{"compound": "orthorhombic V3C(100)", "space_group": "Pmmn", "system": "d_slab = 6.2 Å", "method": "PBEsol", "net magnetic moment μ [Bohr magnetons per atom]": 0.25}
{"compound": "stillwellite-type lead borophosphate", "system": "neutral Li interstitial (Li(i)), calculated in a cell of 24 atoms", "method": "HSE06", "calculated maximum gap around the Fermi energy [eV]": 3.653, "calculated occupied-unoccupied gap [eV]": 1.141, "total magnetic moment per cell [Bohr magnetons]": 1, "maximum atom-resolved spin moment [Bohr magnetons]": 0.103}
{"compound": "orthorhombic TaIr2(010)", "space_group": "Cmmm", "system": "d_slab = 18.0 Å", "method": "SCAN+rVV10", "remark": "doubtful: it includes the strain energy of another functional's geometry", "specific surface energy [J/m²]": 3.70}
{"compound": "SnWO5", "space_group": "C2", "system": "Bi substituting for Sn, 1 in 4", "method": "r2SCAN", "cell parameter a [Å]": 12.83, "lattice parameter b [Å]": 4.882, "lattice parameter c [Å]": 5.622, "average nearest-neighbor distance at the 6-coordinate dopant site [Å]": 2.211, "relative change in mean atomic volume [%]": 2.671}
{"compound": "cubic Cu7Zn", "space_group": "Fm-3m", "system": "neutral Zn vacancy defect (v(Zn)), Cu-rich limit, 32-atom supercell", "method": "PET-OMat-S (machine-learned potential)", "formation enthalpy [eV]": 1.09}
{"compound": "tetragonal ordered Ba0.5Ca0.5Au", "space_group": "P4/mmm", "system": "substitutional Hf on the Ba site (Hf(Ba)), on 1 of 8 sublattice sites", "method": "r2SCAN", "electronic DOS in a window of about ±0.4 eV centered on the Fermi energy [states/eV per atom]": 0.606}
{"compound": "Pb2SnBr6", "space_group": "R-3m", "system": "neutral Sn vacancy, 36-atom cell, from the pure elements", "method": "LDA", "formation enthalpy [eV]": 2.09}
{"compound": "tetragonal BaSr4Ca(110)", "space_group": "P4/mmm", "system": "d_slab = 6.7 Å", "method": "r2SCAN", "remark": "doubtful: the cells may differ in a second way, such as a distortion that only some of them made, so their differences needn't come from the stated change", "specific surface energy [J/m²]": 0.37}